Computed values

Compound, Space group, Theory, Remark, Mixing enthalpy with respect to P1 BaSbH and P1 SrSbH [meV/atom]
BaSr3Sb4H4, "P1, No. 1", DFT-PBEsol, doubtful: the cell and its end members may not have kept one structure, 5.192
Ba3SrSb4H4, "P1, No. 1", DFT (LDA), doubtful: it includes the strain energy of another functional's geometry, 8.136